Computed values

Crystal	Space group	Case	Theory	Remark	Result
ScHfMo2Ga2	Amm2	under uniaxial strain of -3% in the [010] direction	PBEsol	doubtful: the average over energy may be far from the value at the Fermi level itself, and can even change the other way	density of states within about 0.4 eV of the Fermi level 0.715 states/eV per atom
HfNbN2	Imma	-	PBEsol	-	density of states within about 0.4 eV of the Fermi level 0.367 states/eV per atom
Co3Ni2Si10	C2/m	+2.25% shear deformation between [100] and [010]	LDA	-	density of states within about 0.4 eV of the Fermi level 0.205 states/eV per atom; energy relative to the unstrained cell 1.094 meV/atom; shear stress 1.248 GPa
CoPtPdMn	Pmmm	-	r2SCAN	-	density of states within about 0.4 eV of the Fermi level 0.620 states/eV per atom; largest spin moment on one atom 3.950 μB
NaMo6Se8	R-3	under 2 GPa pressure	BLYP	-	density of states within about 0.4 eV of the Fermi level 0.551 states/eV per atom
MgCo6P4	P-6m2	under uniaxial strain of +2% in the [0001] direction	LAK	-	density of states within about 0.4 eV of the Fermi level 0.567 states/eV per atom; energy relative to the unstrained cell 3.110 meV/atom; uniaxial stress, positive in tension 4.600 GPa
HfTaN	Pm	Pm ordering, 42% unlike pairs	optB88-vdW	-	density of states within about 0.4 eV of the Fermi level 0.373 states/eV per atom
HfTi3Si8	Amm2	-	r²SCAN+rVV10	-	density of states within about 0.4 eV of the Fermi level 0.259 states/eV per atom
Hf2CN	Fd-3m	-	LDA	-	density of states within about 0.4 eV of the Fermi level 0.222 states/eV per atom
HfMo5CN5	P3m1	(0001) in-plane biaxial strain of -2.25%	PBEsol	-	density of states within about 0.4 eV of the Fermi level 0.398 states/eV per atom
NbW3Se5Te3	Cm	-	PBE+D3(BJ)	doubtful	density of states within about 0.4 eV of the Fermi level 0.310 states/eV per atom
Zr4Nb2C3N3	P3m1	-	TPSS	-	density of states within about 0.4 eV of the Fermi level 0.297 states/eV per atom
RuCuAl4	P4/nmm	+2% biaxial strain in the (001) plane	r2SCAN	-	density of states within about 0.4 eV of the Fermi level 0.387 states/eV per atom; energy relative to the unstrained cell 7.480 meV/atom; mean in-plane stress, positive in tension 3.785 GPa
Ga8N5As3	P3m1	-	PBE	-	density of states within about 0.4 eV of the Fermi level 0.198 states/eV per atom
B4N3As	Amm2	at the lattice parameters of B4N3P	GFN1-xTB (tight binding)	-	density of states within about 0.4 eV of the Fermi level 0.106 states/eV per atom
CoAgGa	P3m1	ferromagnetic (0001) sheets with alternating magnetization	vdW-DF-cx	-	density of states within about 0.4 eV of the Fermi level 0.866 states/eV per atom; largest spin moment on one atom 1.009 μB; energy relative to the ferromagnetic start 5.79 meV per Co atom